Simulation summary

We ran PBEsol (partly with r²SCAN force constants) + T-matrix and Boltzmann transport on interstitial F in α-Ga2O3 (R-3c) (charge -1, no free-carrier scattering, 1e20 defects/cm³, averaged over directions) (remark: the same calculation in r2SCAN missed its lab check on dopants that give free carriers; the defect's scattering is probably a little low) and found that its lattice thermal conductivity at 200 K is 23.3 W/(m K), its lattice thermal conductivity at 400 K is 10.4 W/(m K) and its lattice thermal conductivity at 600 K is 6.85 W/(m K).